DFT (r2SCAN) predicts that a neutral Rh vacancy in Zr6RhSn in Pm-3 (32-atom cell) has a density of states within about 0.4 eV of the Fermi level of 1.058 states/eV per atom.